Calculations on Ba2Zn5Ge3 in Ibam with r²SCAN+rVV10 yield a net moment of 0.00 μB per atom. Calculations on CrFe15P64 in C2 with r2SCAN (remark: the magnetic order is undecided) yield a net moment of 0.03 μB per atom. Calculations on tetragonal trinickel phosphide with r2SCAN yield a net moment of 0.00 μB per atom. Calculations on Pr2NCl3 in Ibam with r²SCAN+rVV10 (remark: 4f moments left out) yield a net moment of 0.00 μB per atom.